Within r2SCAN, orthorhombic NdGaO<sub>3</sub> (remark: no self-trapped carrier was found) is found to have an energy gain on self-trapping of an excess electron of 0.00 eV.
In<sub>4</sub>Se<sub>3</sub> in Pnnm, orthorhombic was studied in r2SCAN, where its magnetic moment equals 0.00 Bohr magnetons per atom.
Rh34SiS30 in Pm-3m (no spin) was studied in r2SCAN, where its volume equals 15.3 Å^3/atom.
Within r2SCAN, KAsO<sub>3</sub> in P2<sub>1</sub>2<sub>1</sub>2<sub>1</sub>, orthorhombic is found to have a r2SCAN electronic dielectric constant of 2.44.
Within r2SCAN, a (001)-oriented surface of cementite-type Cr<sub>3</sub>C (remark: on (001), with the saddle 0.63 eV below the gas) is found to have an activation barrier E<sub>a</sub> for dissociative adsorption of H<sub>2</sub>O(g) calculated with the r2SCAN functional of 0.00 eV.
MgP4 in P21/c was studied in DD-r2SCANH, where its DD-r²SCANH direct–fundamental gap difference E<sub>g</sub>,dir − E<sub>g</sub> equals 0.13 eV.
Within r2SCAN+rVV10, Cd5Te4S in R3m is found to have a ρ of 5.62 g/cm^3, a signed distance to the hull of all other phases (positive above) of 32 meV per atom and a cohesive energy per atom of 2.50 eV per atom.
A neutral La vacancy in La2Rh2In in P4/mbm was studied in r2SCAN, where its M<sub>tot</sub>(with vacancy) − M<sub>tot</sub>(pristine) equals 0.00 μB.